DFT results

rearranged form of amorphous SiO2 with free OH, after adsorbing 4.1 HF per nm², removal of one surface atom as SiF4(g), 1.45 nm² cell
functional: RPBE//r2SCAN+rVV10
remark: not checked against measurements; a rebuilt layer, which a real surface needn't reach; an upper bound; one patch of a glass that a learned potential made
removal energy (at the easiest site found, with any ligands taken from the surface): 5.42 eV

niobium trialuminide (space group I4/mmm), Os-on-Al substitution (Os_Al), most stable of the symmetry-inequivalent sites
functional: optB86b-vdW on r2SCAN geometries
remark: not checked against measurements
solution energy (against bulk Os and bulk Al): 1.57 eV

gaseous Fe(CO)3(PF3), name: tricarbonyl(trifluorophosphine)iron
functional: ωB97M-V//ωB97X-D3(BJ)
Fe 3d share of the extra electron's orbital in the relaxed anion: 52 %
C 2p share of the extra electron's orbital in the relaxed anion: 22 %
O 2p share of the extra electron's orbital in the relaxed anion: 15 %
share of the extra electron's orbital in the relaxed anion that lies outside the free atoms' occupied shells: 4 %
root-mean-square radius of the extra electron's orbital in the relaxed anion: 1.6 Å

gallium arsenide, W-on-Ga substitution (W_Ga), energetically preferred configuration in each charge state
functional: HSE06
change in formation energy at a hydrostatic volume change of -1.5% (charge +1, Fermi level at the valence band top): 35 meV
change in formation energy at a hydrostatic volume change of +1.5% (charge +1, Fermi level at the valence band top): -32 meV
change in formation energy at -2% biaxial strain in the (001) plane in the most favourable orientation (charge +1, Fermi level at the valence band top): 125 meV
change in formation energy at +2% biaxial strain in the (001) plane in the most favourable orientation (charge +1, Fermi level at the valence band top): 82 meV
change in formation energy at -1% strain under uniaxial stress along [110] in the most favourable orientation (charge +1, Fermi level at the valence band top): 70 meV
change in formation energy at +1% strain under uniaxial stress along [110] in the most favourable orientation (charge +1, Fermi level at the valence band top): 20 meV

short-circuited Pt(111)/wurtzite Al0.67Sc0.33N(0001)/Pt(111) capacitor, 8 cation planes thick, ordered alloy with zigzag chains of the rarer cation, fcc Pt strained to fit the film, single domain, with In in place of all the outermost cations at its top interface, polarized toward the top interface
functional: r2SCAN+rVV10
remark: the same calculation in HSE06 missed its lab check; a band edge is near the Fermi level in r2SCAN+rVV10, so carriers may spill into the film
electron barrier (interface that the polarization points away from): 2.00 eV
electron barrier (interface that the polarization points toward): 3.36 eV
hole barrier (interface that the polarization points away from): 1.43 eV
hole barrier (interface that the polarization points toward): 0.08 eV

amorphous oxide with a metal composition of In:Ga:Zn = 2:1:3, In atom (bonded to 5 O; to 6 O without the defect; 2.28 Å from the defect) at an O vacancy with one H 2.6 Å away (charge -1; as H on metal; the missing O was bonded to 3 In and 1 Zn; the metals nearest to the vacant site are In at 1.8 Å, Zn at 2.3 Å, In at 2.3 Å, In at 2.6 Å and Zn at 2.8 Å)
functional: LAK on r2SCAN geometries
remark: such values missed their lab check, which had only other elements; a learned potential made the glass; it may ionize in a larger cell; metals trap two of the electrons, and in HSE06 such forms are almost never as stable as charge +1; the sign means little, as η is near 1
quadrupole coupling C_Q of ¹¹⁵In: 119 MHz

wurtzite-structure AlN containing 16.7 at.% gallium and 16.7 at.% yttrium relative to total cations, zero stress, one Al32Ga8Y8N48 SQS supercell, coherent switching path through the planar layered-hexagonal structure
functional: r2SCAN
remark: not checked against measurements
switching barrier: 270.3 meV per formula unit
energy of the reversed state relative to the start, with the dopants left in place: 1.6 meV per formula unit

zinc-blende InP (space group F-43m), P on In's site next to P on In's site, charge -2, C1 symmetry, local vibrational mode: the 3rd highest of 10 found about its light atoms, mainly a stretch of P-P
functional: HSE06 at r2SCAN's lattice
remark: further local modes may be missing
harmonic wavenumber (64-site cell, one k-point): 435 cm-1